Computed values

Calculations on the point defect Li(i)^× in SnZrS3Te (space group P3m1, No. 156) (24-atom supercell) with rVV10 yield a density of states within about 0.4 eV of the Fermi energy of 0.290 states/eV per atom.
With optB88-vdW, we obtain for Y4ZrN5 (space group I4/m) a density of states within about 0.4 eV of the Fermi energy of 0.147 states/eV per atom.
Calculations on the point defect Fe(Zr) in rock-salt zirconium mononitride (space group Fm-3m, No. 225) (1 of 16 replaced) with r2SCAN+rVV10 yield a density of states within about 0.4 eV of the Fermi energy of 0.331 states/eV per atom, a spin polarization around the Fermi energy of -4.16 %, a net spin magnetization integrated over the cell of 3.663 μ_B and a maximum atom-resolved spin moment of 3.371 μ_B.
With PBEsol, we obtain for the point defect O(N) in GaInNSb (space group Pmn21, No. 31) (1 of 8 replaced) a density of states within about 0.4 eV of the Fermi energy of 0.231 states/eV per atom.
With HSE06, we obtain for the point defect Nb(Cr) in InPt6Cr (space group P4/mmm, No. 123) (1 of 4 replaced) a density of states within about 0.4 eV of the Fermi energy of 0.495 states/eV per atom, a spin polarization around the Fermi energy of 7.41 %, a net spin magnetization integrated over the cell of 12.39 μ_B and a maximum atom-resolved spin moment of 3.383 μ_B.
With optB88-vdW, we obtain for the point defect Co(Ru) (site 4 of 7) in Ir5Ru7 (space group P3m1, No. 156) (dopant: Co, 14.3%) a density of states within about 0.4 eV of the Fermi energy of 0.992 states/eV per atom, a spin polarization around the Fermi energy of 0.25 %, a net spin magnetization integrated over the cell of 1.102 μ_B and a maximum atom-resolved spin moment of 1.108 μ_B.
Calculations on the point defect Co(Ni) (4-fold site) in Ga2Ni4La2Ca (space group C2/m, No. 12) (1 of 12 replaced) with SOGGA yield a density of states within about 0.4 eV of the Fermi energy of 0.713 states/eV per atom.
With r2SCAN, we obtain for the point defect Pb(Mg) in Mg2Sr2SiGe (space group P4mm, No. 99) (1 of 8 replaced) a density of states within about 0.4 eV of the Fermi energy of 0.234 states/eV per atom.
Calculations on Ag8Si (space group C2/m, No. 12) with AM05 (remark: doubtful) yield a density of states within about 0.4 eV of the Fermi energy of 0.265 states/eV per atom.
Calculations on Al2Ca6O (space group C2/m, No. 12) with r2SCAN+D3(BJ) yield a density of states within about 0.4 eV of the Fermi energy of 0.712 states/eV per atom.
Calculations on YBa4O5 (space group I4, No. 79) with PBEsol yield a density of states within about 0.4 eV of the Fermi energy of 0.220 states/eV per atom.
Calculations on SnGaAg4Au4 (space group C2, No. 5) with WC yield a density of states within about 0.4 eV of the Fermi energy of 0.278 states/eV per atom.
With SOGGA, we obtain for the point defect Re(Pd) in InPd3 (space group Pm-3m, No. 221) (1 of 24 replaced) a density of states within about 0.4 eV of the Fermi energy of 0.705 states/eV per atom.
Calculations on InAlGa2Mn2 (space group Amm2, No. 38) with r2SCAN yield a density of states within about 0.4 eV of the Fermi energy of 0.486 states/eV per atom, a spin polarization around the Fermi energy of -23.63 % and a maximum atom-resolved spin moment of 2.742 μ_B.
Calculations on Al4Cu2NiRh (space group C2, No. 5) with HSE06 yield a density of states within about 0.4 eV of the Fermi energy of 0.249 states/eV per atom.
With PBEsol, we obtain for Al4NiSc (space group P21/m, No. 11) (remark: doubtful: it relaxed to a cell whose proportions differ from the given one's by over 8%) a density of states within about 0.4 eV of the Fermi energy of 0.330 states/eV per atom, a Hill shear modulus of 60.39 GPa, a Young's modulus (Voigt–Reuss–Hill average) of 151.8 GPa, a Poisson's ratio (Hill) of 0.257, a v_L (polycrystal) of 7.085 km s⁻¹ and a transverse sound velocity v_t of the polycrystalline aggregate of 4.051 km s⁻¹.
Calculations on Al6CuTa (space group P4/mmm, No. 123) with SCAN+rVV10 yield a density of states within about 0.4 eV of the Fermi energy of 0.501 states/eV per atom.
With optB88-vdW, we obtain for CuPd8Y3 (space group Cm, No. 8) a density of states within about 0.4 eV of the Fermi energy of 0.522 states/eV per atom.
With r2SCAN+SOC, we obtain for the point defect Ta(V) (site 3 of 3) in V10Si6C (space group P-31m, No. 162) (1 of 20 replaced) a density of states within about 0.4 eV of the Fermi energy of 0.643 states/eV per atom.
With r2SCAN, we obtain for Pt4ZrHfSc2La2 (space group C222, No. 21) a density of states within about 0.4 eV of the Fermi energy of 0.810 states/eV per atom, a Hill shear modulus of 27.81 GPa, a Young's modulus (Voigt–Reuss–Hill average) of 77.05 GPa, an energy of mixing ΔE_mix (reference states: LaScHfPt2 and LaScZrPt2, both in space group I-4m2) of -0.659 meV/atom, a Poisson's ratio (Hill) of 0.385 and a v_L (polycrystal) of 3.816 km s⁻¹.
With PBEsol, we obtain for the point defect V(Au)^× in Sn2AgAuCo (space group P3m1, No. 156) (30-atom supercell) a density of states within about 0.4 eV of the Fermi energy of 0.484 states/eV per atom and a maximum atom-resolved spin moment of 0.000 μ_B.
With PBEsol, we obtain for the point defect In(Ga) in GaPdRhTi (space group I-4m2, No. 119) (1 of 8 replaced) a density of states within about 0.4 eV of the Fermi energy of 0.581 states/eV per atom.
With HSE03, we obtain for the point defect Ag(Y)^× in CuAgScY (space group P4mm, No. 99) (32-atom supercell) a density of states within about 0.4 eV of the Fermi energy of 0.626 states/eV per atom.
Calculations on the point defect Sr(i)^× in Pd5PtSr4P6 (space group Immm, No. 71) (32-atom supercell) with r2SCAN+SOC yield a density of states within about 0.4 eV of the Fermi energy of 0.317 states/eV per atom.